SevenNet-l3i5+D3(BJ) (machine-learned potential) predicts that an atomically thin sheet of rhombohedral ordered InSe0.5S0.5 (space group #160) (1-layer) has a ΔHf of -0.48 eV per atom.
PBEsol gives orthorhombic Cs4Ag3AuO4 (space group #42) a ΔHf of -0.81 eV per atom.
PBEsol predicts that tetragonal BaPbHf2O6 (space group #123) has a ΔHf of -3.08 eV per atom.
PET-OMat-S (machine-learned potential) gives orthorhombic Ti2CrN3 (space group #71) a ΔHf of -1.32 eV per atom.
rev-vdW-DF2 gives an atomically thin sheet of monoclinic ordered GeS0.5Se0.5 (space group #11) (1-layer) a ΔHf of -0.19 eV per atom.
Experiment gives Pd2Si (P-62m) a formation enthalpy of -240 kJ/mol, or -0.828 eV/atom (298 K). LDA predicts that hexagonal Pd2Si has a ΔHf of -0.77 eV per atom.
PBE+D3(BJ) gives a sheet of WTe2 (space group Pmn21) (1 layer) a ΔHf of 0.05 eV per atom.
LDA gives 1T-TiSe2 a ΔHf of -1.16 eV per atom.
PBEsol predicts that CaBi2 (space group Cmcm) has a ΔHf of -0.59 eV per atom.
In the lab, TiO2 (phase not stated) shows a formation enthalpy of -944.7 kJ/mol (298 K). PBE gives TiO2-II (space group #60) (remark: doubtful: it includes the strain energy of another functional's geometry) a ΔHf of -3.01 eV per atom.
PBEsol gives monoclinic Sc2InN3 (space group #11) a ΔHf of -1.32 eV per atom.
r2SCAN gives monoclinic ordered In0.4Ga0.4Al0.2P0.8As0.2 (space group #8) a ΔHf of -0.47 eV per atom.